When the etch step (*O)Si(OH)3 + H2O(g) + NH3(g) → *OH + NH3(g) + Si(OH)4(g) (H2O breaking the last Si-O back bond, with NH3 as the proton's relay; once the site has reacted with 2 H2O) on amorphous SiO2 with 4.1 OH per nm² (at the Si that starts bonded to O at 1.60, O at 1.61, O at 1.63 and O at 1.64 Å, whose 1.63 Å bond breaks, 1.45 nm² cell) is calculated with r²SCAN+rVV10 (remark: one patch of a glass that a learned potential made; one site of one small amorphous model; the reference surface relaxed to a lower form; the surface is metastable, as it has a lower form), the HOMO level of the slab before the etch step (E$_{vac}$ = 0) is -8.30 eV, the energy of the lowest unoccupied state of the initial slab, referenced to vacuum is -1.96 eV, the slab HOMO energy vs. vacuum after reaction, with any gas-phase product removed is -8.41 eV and the lowest unoccupied energy level of the slab relative to vacuum after the reaction step and removal of any gaseous product is -2.19 eV.
When the etch step (*N)2(*NH)SiCl + HF(g) → (*N)(*NH)SiClF + *NH (HF breaking the Si-N back bond (to *N)) on Cl/NH-terminated β-Si$_3$N$_4$(0001) (6.0 Cl/nm², 6.0 NH/nm²) (1.50 nm² cell) is calculated with r²SCAN+rVV10 (remark: one edge is a state of the slab's back), the HOMO level of the slab before the etch step (E$_{vac}$ = 0) is -6.42 eV and the energy of the lowest unoccupied state of the initial slab, referenced to vacuum is -1.85 eV.
We ran r²SCAN+rVV10 on the reaction O-H* + Hf(NEtMe)4 → O-Hf(NEtMe)3* + HNEtMe (first ligand exchange) on hydroxylated monoclinic HfO$_2$($\bar{1}$11) surface bearing 2.3 terminal OH, 2.3 bridging OH and 2.3 H$_2$O per nm² (1.31 nm² cell) (remark: other bonds change too) and found that its energy of the slab's highest occupied state with respect to vacuum after reaction and desorption of any gaseous byproduct is -4.88 eV, its slab LUMO energy relative to vacuum after the reaction step (any gaseous product removed) is -1.16 eV and its Δμ$_⊥$ per cell after the step vs. the surface before it (positive outward, any gas product removed) is 0.50 e Å.
When the etch step (*Si)2(*SiH)SiF + HF(g) + H2O(g) → (*Si)(*SiH)SiF2 + *SiH + H2O(g) (HF breaking the Si-Si back bond, with H2O as the proton's relay; doped with P; P in place of a subsurface Si, two bonds from the site) on H-terminated Si(100)-(2×1) (one H per dimer atom) (1.18 nm² cell) is calculated with r²SCAN+rVV10 (remark: for very heavy doping, and the dopant's effect is uncertain by about 0.1 eV; its k-points omit Γ, so the gap may be too wide), the slab HOMO energy vs. vacuum after reaction, with any gas-phase product removed is -4.90 eV and the lowest unoccupied energy level of the slab relative to vacuum after the reaction step and removal of any gaseous product is -4.17 eV.
When the etch step (*Ge)(*GeH)2GeH → the surface without it + GeH2(g) (GeH2 leaving, with its neighbour's H) on Ge(110):H (1 H per top Ge) (1.36 nm² cell) is calculated with r²SCAN+rVV10 (remark: its k-points omit Γ, so the gap may be too wide), the HOMO level of the slab before the etch step (E$_{vac}$ = 0) is -4.97 eV and the energy of the lowest unoccupied state of the initial slab, referenced to vacuum is -2.84 eV.
When the reaction Ge2H5* + H* → GeH2* + GeH4(g) (elimination from an adsorbed fragment; the group's GeH3 leaves with the other site's H, and its Ge atom bonds to that site) at two bonded surface atoms (Ge-Ge2H5 and Ge-H) on otherwise H-covered Si(110) (1.25 nm² cell) is calculated with r²SCAN+rVV10 (remark: its k-points omit Γ, so the gap may be too wide), the E$_{HOMO}$ (slab, vs. vacuum, before reaction) is -5.29 eV, the E$_{LUMO}$ of the slab vs. vacuum (before the step) is -3.25 eV, the energy of the slab's highest occupied state with respect to vacuum after reaction and desorption of any gaseous byproduct is -4.95 eV and the slab LUMO energy relative to vacuum after the reaction step (any gaseous product removed) is -3.19 eV.
When the etch step *GaCl2 + Cl2(g) → *GaCl2-Cl + Cl (on 1 As), where Cl is shared with Ga (Cl2 splitting its Cl-Cl bond; once the site has reacted with 2 Cl2) on bare GaAs(110) (1.35 nm² cell) is calculated with r²SCAN+rVV10 (remark: its k-points omit Γ, so the gap may be too wide), the HOMO level of the slab before the etch step (E$_{vac}$ = 0) is -6.20 eV and the energy of the lowest unoccupied state of the initial slab, referenced to vacuum is -4.49 eV.